Task: estimate the mBEEF result for Ag2Sb2SeS5 [Cm, #8] (remark: doubtful: the cell and its end members may not have kept one structure).
Answer: energy of mixing from AgSbSe3 and AgSbS3 in the Cmcm structure 4.392 meV/atom

Task: estimate the mBEEF result for AgSbSe2S [Cmc21, #36] (remark: doubtful: the cell and its end members may not have kept one structure).
Answer: energy of mixing from AgSbSe3 and AgSbS3 in the Cmcm structure 10.02 meV/atom